First-principles data

rutile magnesium fluoride, (110) surface, 16.4 Å film
functional: LDA
remark: doubtful: it includes the strain energy of another functional's geometry
surface energy per unit area: 0.84 J/m^2

AgInSe2 in R3m, (11-20) surface, 4.3 Å film
functional: HSE03
computed Eg (direct): 2.604 eV
observed: bulk AgInSe2 (chalcopyrite, I-42d): band gap 1.24 eV (direct)